Simulation summary

Task: estimate the r2SCAN result for tetragonal Ba$_4$O$_{10}$Ti$_3$(100) surface (space group I4/mmm) (terminated by Ba4O10Ti3 over Ba4O10Ti3).
Answer: outer atoms move out from slab middle (Ba) -0.07 Å and outer atoms move out from slab middle (Ti) -0.16 Å

Q: What does r2SCAN with HSE06 band edges give for sulfur on the oxygen site (S$_{\mathrm{O}}$) in monoclinic K$_3$O$_3$SV (space group P2$_1$/m) (site 2e at 0.69 0.25 0.52) (remark: further charges may be stable)?
A: The transition level above valence band (+1/0) is 0.80 eV and the transition level below conduction band (+1/0) is 3.53 eV.

Task: estimate the r2SCAN+rVV10 result for monoclinic AgGaTe$_3$Zn (space group Cm).
Answer: energy above hull 17 meV/atom, cohesive energy 2.93 eV/atom, density 5.87 g/cm³ and formation energy with spin-orbit coupling -0.354 eV/atom

Task: estimate the HSE06 result for N on O's site in tetragonal SrHfO3 (space group I4/mcm) (site 4a at 0 0 0.25) (remark: The perfect crystal gains by a distortion that a defect or a carrier set off in another calculation, so it is probably unstable at 0 K, and these numbers are for the undistorted form).
Answer: transition level above valence band (+3/+2) 1.00 eV, transition level below conduction band (+3/+2) 4.72 eV, transition level above valence band (0/-1) 2.01 eV and transition level below conduction band (0/-1) 3.71 eV

Q: What does r2SCAN give for tetragonal Cl$_2$Cu$_2$O$_5$Te$_2$(001) surface (space group P$\bar{4}$) (terminated by Cu$_2$O$_2$ over 2 Cl)?
A: The surface energy is 0.33 J/m2.

Q: What does r2SCAN+rVV10 with HSE06 band edges give for nitrogen substituting for tellurium (N$_{\mathrm{Te}}$) in triclinic In$_2$SeTe$_3$Zn (space group P1) (site 1a at 0.39 0.36 0.73) (remark: further charges may be stable)?
A: The transition level above valence band (0/-1) is 0.38 eV and the transition level below conduction band (0/-1) is 1.26 eV.

Q: What does r2SCAN give for tetragonal HoMgSn(101) surface (space group I4/mmm) (terminated by half a layer of Mg over Ho)?
A: The tensile surface stress averaged over directions is 0.3 N/m.

Q: What does r2SCAN with HSE06 band edges give for hydrogen in an interstitial position (H$_{\mathrm{i}}$) in monoclinic Cu$_2$O$_7$Sr$_4$ (space group P2$_1$/c)?
A: The emission width at 300 K (hole capture at charge 0) is 0.36 eV.